Simulation summary

crystal  system  theory  remark  result
reaction Ni(EtCp)* + O* → Ni(cyclo[C(CHCH3)CHCHCHCH])* + OH* on Ni(111)  -  harmonic transition-state theory on rev-vdW-DF2  this method missed its lab check on barriers; the barrier may be too low, as DFT didn't follow the whole path  log10 of the forward reaction rate per site in s⁻¹ at unit coverages and 200 °C 5.3; log10 of the forward reaction rate per site in s⁻¹ at unit coverages and 300 °C 6.6; log10 of the forward reaction rate per site in s⁻¹ at unit coverages and 400 °C 7.6; common logarithm of the rate constant of the back reaction in s⁻¹ per site, at 300 °C and unit coverages 7.4
MoCl4* + H* → MoCl3* + HCl* step on the (321) surface of Mo  -  harmonic transition-state theory on r²SCAN+rVV10//rev-vdW-DF2  the same calculation in rev-vdW-DF2 missed its lab check on barriers; probably too high; only an estimate, as no saddle converged; a reactant or product has no intact minimum  log10 of the forward reaction rate per site in s⁻¹ at unit coverages and 200 °C -18.8; log10 of the forward reaction rate per site in s⁻¹ at unit coverages and 300 °C -12.9; log10 of the forward reaction rate per site in s⁻¹ at unit coverages and 400 °C -8.8
reaction Ti(N(CH3)2)2(C2H5)Cl* → Ti(N(CH3)2)2(C2H4)Cl* + H* on Al-terminated γ-TiAl(110)  -  harmonic transition-state theory on RPBE//rev-vdW-DF2  further bonds break past the saddle  log10 of the forward rate constant in s⁻¹ at 200 °C 7.4; log10 of the forward rate constant in s⁻¹ at 300 °C 8.3; log10 of the forward rate constant in s⁻¹ at 400 °C 8.9; common logarithm of the rate constant of the back reaction in s⁻¹ per site, at 300 °C and unit coverages 9.0
elementary step TaBr5* + SiH3* → TaBr4* + SiH3Br* on Si-terminated TaSi2(10-12)  -  harmonic transition-state theory on optB88-vdW//rev-vdW-DF2  the same calculation in rev-vdW-DF2 missed its lab check on barriers; a lower path, on which other bonds change too, may exist; the barrier may be far too high, as the path may not begin at the reactant's lowest pose; only an estimate, as no saddle converged  log10 of the forward reaction rate per site in s⁻¹ at unit coverages and 200 °C -3.2; log10 of the forward reaction rate per site in s⁻¹ at unit coverages and 300 °C -0.3; log10 of the forward reaction rate per site in s⁻¹ at unit coverages and 400 °C 1.7; common logarithm of the rate constant of the back reaction in s⁻¹ per site, at 300 °C and unit coverages 0.7
reaction Al(Me-amd)I2* → AlI2* + Me-amd* on Al-terminated θ-CuAl2(001)  Me-amd: N,N'-dimethylacetamidinate  harmonic transition-state theory on r²SCAN+rVV10//rev-vdW-DF2  the same calculation in rev-vdW-DF2 missed its lab check on barriers; only an estimate, as no saddle converged  log10 of the forward rate constant in s⁻¹ at 200 °C 6.1; log10 of the forward rate constant in s⁻¹ at 300 °C 7.5; log10 of the forward rate constant in s⁻¹ at 400 °C 8.5; common logarithm of the rate constant of the back reaction in s⁻¹ per site, at 300 °C and unit coverages 7.9; log10 of the reaction probability per incident gas molecule at 300 °C 0.0
*CH2CHCHCHO → *CH2CHCHCO + *H over Ru(0001)  -  harmonic transition-state theory on rev-vdW-DF2  this method missed its lab check on barriers  log10 of the forward rate constant in s⁻¹ at 200 °C 11.4; log10 of the forward rate constant in s⁻¹ at 300 °C 11.7; log10 of the forward rate constant in s⁻¹ at 400 °C 11.9; common logarithm of the rate constant of the back reaction in s⁻¹ per site, at 300 °C and unit coverages 7.9
reaction of adsorbed Cu(C2H5) with adsorbed H to give adsorbed Cu and adsorbed C2H6 on the (111) surface of copper  -  harmonic transition-state theory on optB88-vdW//rev-vdW-DF2  the same calculation in rev-vdW-DF2 missed its lab check on barriers; the saddle is only one stage's, and another may be higher; DFT didn't follow the whole path  log10 of the forward reaction rate per site in s⁻¹ at unit coverages and 200 °C 5.5; log10 of the forward reaction rate per site in s⁻¹ at unit coverages and 300 °C 6.8; log10 of the forward reaction rate per site in s⁻¹ at unit coverages and 400 °C 7.7; common logarithm of the rate constant of the back reaction in s⁻¹ per site, at 300 °C and unit coverages 0.9
SiF2(CH3)2(ads) → SiF2CH3(ads) + CH3(ads) on W(110)  -  harmonic transition-state theory on optB88-vdW//rev-vdW-DF2  the same calculation in rev-vdW-DF2 missed its lab check on barriers; the saddle is mainly another motion than the bond's breaking  log10 of the forward rate constant in s⁻¹ at 200 °C 3.4; log10 of the forward rate constant in s⁻¹ at 300 °C 4.7; log10 of the forward rate constant in s⁻¹ at 400 °C 5.7; common logarithm of the rate constant of the back reaction in s⁻¹ per site, at 300 °C and unit coverages -2.4; log10 of the reaction probability per incident gas molecule at 300 °C -7.0
reaction Pt(MeCp)* → Pt* + (MeCp)* on Pt(111)  -  harmonic transition-state theory on optB88-vdW//rev-vdW-DF2  the same calculation in rev-vdW-DF2 missed its lab check on barriers  log10 of the forward rate constant in s⁻¹ at 200 °C 4.2; log10 of the forward rate constant in s⁻¹ at 300 °C 5.4; log10 of the forward rate constant in s⁻¹ at 400 °C 6.2; common logarithm of the rate constant of the back reaction in s⁻¹ per site, at 300 °C and unit coverages 9.0
the reaction SiH2F* → SiH2* + F* on Ni-terminated δ-Ni2Si(100) (axes b < a < c)  -  harmonic transition-state theory on rev-vdW-DF2  this method missed its lab check on barriers  log10 of the forward rate constant in s⁻¹ at 200 °C -0.1; log10 of the forward rate constant in s⁻¹ at 300 °C 2.2; log10 of the forward rate constant in s⁻¹ at 400 °C 3.8; common logarithm of the rate constant of the back reaction in s⁻¹ per site, at 300 °C and unit coverages 9.8
elementary step cyclo[CH(SiI3)CHCHCHCH]_ads → Cp_ads + SiI3_ads at the nickel/silicon-terminated NiSi(111) surface  -  harmonic transition-state theory on r²SCAN+rVV10//rev-vdW-DF2  the same calculation in rev-vdW-DF2 missed its lab check on barriers  log10 of the forward rate constant in s⁻¹ at 200 °C 5.6; log10 of the forward rate constant in s⁻¹ at 300 °C 7.0; log10 of the forward rate constant in s⁻¹ at 400 °C 7.9; common logarithm of the rate constant of the back reaction in s⁻¹ per site, at 300 °C and unit coverages -4.1; log10 of the reaction probability per incident gas molecule at 300 °C 0.0
*CCHCHC(CH)CHC → *CCHCHC(C)CHC + *H over Rh(111)  -  harmonic transition-state theory on rev-vdW-DF2  this method missed its lab check on barriers  log10 of the forward rate constant in s⁻¹ at 200 °C 10.2; log10 of the forward rate constant in s⁻¹ at 300 °C 10.9; log10 of the forward rate constant in s⁻¹ at 400 °C 11.3; common logarithm of the rate constant of the back reaction in s⁻¹ per site, at 300 °C and unit coverages 8.2
SiF2CH3(ads) → SiFCH3(ads) + F(ads) on Si-terminated NiSi2(111)  -  harmonic transition-state theory on RPBE//rev-vdW-DF2  -  log10 of the forward rate constant in s⁻¹ at 200 °C 0.8; log10 of the forward rate constant in s⁻¹ at 300 °C 2.8; log10 of the forward rate constant in s⁻¹ at 400 °C 4.2; common logarithm of the rate constant of the back reaction in s⁻¹ per site, at 300 °C and unit coverages 5.7
surface step AlF* + H* → Al* + HF* on the Al/Rh-terminated RhAl(110) surface  -  harmonic transition-state theory on RPBE//rev-vdW-DF2  no saddle was found on the path  log10 of the forward reaction rate per site in s⁻¹ at unit coverages and 200 °C -12.5; log10 of the forward reaction rate per site in s⁻¹ at unit coverages and 300 °C -7.7; log10 of the forward reaction rate per site in s⁻¹ at unit coverages and 400 °C -4.3
SiClI3(ads) → SiClI2(ads) + I(ads) on Si-terminated Mo3Si(110)  -  harmonic transition-state theory on rev-vdW-DF2  this method missed its lab check on barriers; the barrier may be too low, as DFT didn't follow the whole path  log10 of the forward rate constant in s⁻¹ at 200 °C 10.7; log10 of the forward rate constant in s⁻¹ at 300 °C 11.1; log10 of the forward rate constant in s⁻¹ at 400 °C 11.3; common logarithm of the rate constant of the back reaction in s⁻¹ per site, at 300 °C and unit coverages 5.7; log10 of the reaction probability per incident gas molecule at 300 °C 0.0
SiF2I(a) → SiFI(a) + F(a) on the (110) face of CsCl-prototype RuSi terminated by both Ru and Si  -  harmonic transition-state theory on rev-vdW-DF2  this method missed its lab check on barriers  log10 of the forward rate constant in s⁻¹ at 200 °C 0.1; log10 of the forward rate constant in s⁻¹ at 300 °C 2.3; log10 of the forward rate constant in s⁻¹ at 400 °C 3.8; common logarithm of the rate constant of the back reaction in s⁻¹ per site, at 300 °C and unit coverages 11.2